We ran HSE on Ba₃ZrNb₂O₉ [No. 164] (remark: the magnetic order is undecided) and found that its largest atomic moment is 0.28 μB, its magnetisation is 0.00 T and its lead of parallel spins over the best other order is -8 meV per magnetic atom.

When FeSn(BO₃)₂ [No. 148] is calculated with HSE (remark: the magnetic order is undecided), the largest atomic moment is 3.53 μB, the magnetisation is 0.00 T and the lead of parallel spins over the best other order is 0.0 meV per magnetic atom.

We ran r²SCAN on Y₄Al₃Si [No. 44] (remark: the magnetic order is undecided) and found that its largest atomic moment is 0.14 μB, its magnetisation is 0.00 T, its size of the spin polarisation at Fermi level is 0.00 % and its lead of parallel spins over the best other order is -2 meV per magnetic atom.

We ran r²SCAN+rVV10 on Ag₃MnF₇ [No. 128] (remark: the magnetic order is undecided) and found that its largest atomic moment is 2.47 μB, its magnetisation is 0.24 T and its lead of parallel spins over the best other order is 0.0 meV per magnetic atom.

When Ni7Ge [Cmmm] is calculated with r²SCAN, the largest atomic moment is 0.64 μB, the magnetisation is 0.49 T, the size of the spin polarisation at Fermi level is 54 % and the lead of parallel spins over the best other order is 27 meV per magnetic atom.

When CuHf7Zr8O32 [I-42m] is calculated with r²SCAN, the largest atomic moment is 1.04 μB, the magnetisation is 0.00 T and the lead of parallel spins over the best other order is -6 meV per magnetic atom.

We ran r²SCAN on Heusler Fe₂TiGa and found that its largest atomic moment is 2.56 μB, its magnetisation is 0.81 T and its size of the spin polarisation at Fermi level is 67 %.

When La₆CoPd₂ [No. 189] is calculated with r²SCAN, the largest atomic moment is 0.82 μB, the magnetisation is 0.00 T, the size of the spin polarisation at Fermi level is 0.00 % and the lead of parallel spins over the best other order is -11 meV per magnetic atom.